hybrid DFT (HSE06) run on Cs2CeI6 [Fm-3m], (111) surface, 20.3 Å film finished: ionization energy = 6.35 eV
PBE0 run on Ag2VPO6 [C2/m] finished: calculated band gap = 3.50 eV
DFT (LDA) run on Ba2Ta15O32 [R-3] (remark: doubtful: it includes the strain energy of another functional's geometry) finished: formation energy = -3.14 eV/atom
PBEsol+DMFT run on CrIr2Rh [I-4m2] finished: largest lasting moment of a d shell in the paramagnet = 1.312 μB, largest instantaneous moment of a d shell = 2.429 μB, mass enhancement of the quasiparticles = 1.982
hybrid DFT (HSE06) run on RuIrCo3 [Imm2], (010) surface, 5.3 Å film finished: density of states within about 0.2 eV of the Fermi level = 0.351 states/eV per atom, spin polarisation near the Fermi level = -12.27 %, largest spin moment on one atom = 2.205 μB
PET-OMat-S+D3(BJ) (machine-learned potential) run on CdI2 [P-3m1], Se substituting for I (site 2 of 5), 1 in 30 finished: substitution energy = 1.79 eV
DFT-PBEsol run on LaTaN2O [Pmc21], neutral Ta vacancy, 40-atom cell (remark: doubtful) finished: net spin moment of the cell = 2.987 μB
DFT (r2SCAN) run on Ti2MoP2 [P4/mbm] finished: density = 5.974 g/cm³, mean distance to the nearest neighbour = 2.485 Å, lattice constant a = 6.395 Å, lattice constant c = 3.447 Å, mean distance from Mo to its 4 nearest neighbours = 2.473 Å
MACE-MPA-0 (machine-learned potential) run on LaCu2InO4 [P-3m1] finished: volume = 16.6 Å³/atom
MACE-MPA-0 (machine-learned potential) run on Lu2GeSiO7 [Cm], neutral vacant oxygen site (Va(O)) (site 1 of 5), 33-atom supercell, referenced to the pure elements finished: formation energy = 4.31 eV
PET-OMat-S (machine-learned potential) run on MgSc4Ag [P4/mmm] finished: shear modulus (Hill average) = 24.05 GPa, Young's modulus (Hill average) = 62.78 GPa, elastic constant C11 = 83.55 GPa, elastic constant C12 = 31.20 GPa, elastic constant C13 = 47.27 GPa, elastic constant C33 = 64.52 GPa
mBEEF run on MnBSi (010) surface [P2_1/m], 5.7 Å thick (remark: doubtful) finished: net magnetic moment = 0.27 μB/atom
HISS run on CuO [P42/mmc] finished: density of states within about 0.4 eV of the Fermi level = 0.404 states/eV per atom
optB88-vdW run on Zr2Zn3 [P4/mbm] finished: density of states within about 0.4 eV of the Fermi level = 0.538 states/eV per atom
DFT (r2SCAN) run on La4SnPTe2 [P2/m], neutral tin on the lanthanum site (Sn(La)) (next to 1 P, 2 Sn and 3 Te), 32 atoms/cell finished: mean outward shift of the defect site's first shell of neighbours = 0.019 Å, largest shift of a host atom = 0.117 Å
DFT (r2SCAN) run on Hf5Pd3 (110) surface [P4/mmm], 4.6 Å thick finished: work function = 3.91 eV